First-principles data

ordered Ta0.25Nb0.75Ga in Cm
functional: GGA-PBEsol
K_0: 174 GPa

Al3PtSi2Zr3 in P-62m
functional: PET-OMat-S (machine-learned potential)
K_0: 136 GPa

Li2NbO6P in R-3
functional: GGA-PBEsol
K_0: 182 GPa

AgGaGeSe4 in I-4
functional: GGA-PBEsol
K_0: 36 GPa

Nb2Pt in I4/mcm
functional: PET-OMat-S (machine-learned potential)
K_0: 206 GPa

Li3MgPt4Sc4 in P-1
functional: PET-MAD-S 1.6 (machine-learned potential)
K_0: 89 GPa

AgAuInPd in I-4m2
functional: PET-OMat-S (machine-learned potential)
K_0: 110 GPa

Mg7Se3Te4 in R3m
functional: PET-MAD-S 1.6 (machine-learned potential)
K_0: 40 GPa

AlNbO4 in P2/c
functional: GGA-PBEsol
K_0: 211 GPa

AsNb4P5Ta2 in Cm
functional: SevenNet-0 (machine-learned potential)
K_0: 184 GPa

Ba2BiCaNa3P2 in Amm2
functional: PET-MAD-S 1.6 (machine-learned potential)
K_0: 34 GPa

BaTiV2O8 in C2/m
functional: SevenNet-l3i5+D3(BJ) (machine-learned potential)
K_0: 48 GPa